## InCuO (space group Cmme)
PBEsol results
lattice constant a: 5.944 angstrom
lattice parameter b: 8.502 angstrom
lattice parameter c: 4.043 angstrom
D_calc: 6.318 g/cm3
average distance from each atom to its closest neighbor: 1.992 angstrom